DFT results

With ωB97M-V//ωB97X-D3(BJ), we obtain for the reactant complex (RC) for MoOF₄ + B(OH)(OSiH₃)₂ → MoO(OB(OSiH₃)₂)F₃ + HF in the gas phase (singlet; second reactant: a molecular model of boron's hydroxyl; surface modeled: silica) (remark: not checked against measurements) a ΔH(298 K) relative to separated reactants of -59.4 kJ mol⁻¹.
With HSE06, we obtain for interstitial H near the interface of Si3N4 on Si(001) (1.5 Å into the amorphous Si3N4 from interface 1, bonded to 1 N at charge +1, bonded to 1 Si at charge -1) (remark: one site in one model; this method missed its lab check; includes rebonding) a mass-weighted structural difference between the equilibrium geometries in charge states +1 and -1 of 3.8 amu^½ Å.